DFT results

Crystal, System, Functional, Remark, Average defect-induced change in the initial-state O 1s binding energy of the same atoms [eV]
amorphous InGaZnO4 of low density (5.24 g/cm³), "12 non-hydroxyl O atoms (those within 4 Å of the defect) at interstitial H (charge +1; as a hydroxyl; nearest metals Zn at 2.4 Å, Zn at 2.4 Å, In at 2.7 Å, In at 2.7 Å and In at 2.7 Å)", r2SCAN, "not checked against measurements; a learned potential made the glass; without the cell's charged background, about 0.2 eV higher per unit of positive charge", 0.12